Computed values

According to SevenNet-0 (machine-learned potential), LiK2AlCl6 (Fm-3m) has an E$_{f}$ of -1.85 eV/atom. According to PET-MAD-S 1.6 (machine-learned potential), rhombohedral ordered PbSe$_{0.75}$Te$_{0.25}$ (R$\bar{3}$m) (remark: without LO-TO splitting) has a highest-frequency Γ mode without LO–TO splitting of 149 1/cm. At the HSE06 hybrid DFT level, hexagonal ZrTa$_{2}$SiC$_{2}$ (P6$_{3}$mc) shows a calculated E$_{g}$ of 0.00 eV. According to HISS+SOC, hexagonal Mg$_{2}$RhAl$_{3}$ (P6$_{3}$/mmc) has a D(E) averaged from about 0.4 eV below to about 0.4 eV above E$_{F}$ of 0.301 states/eV per atom.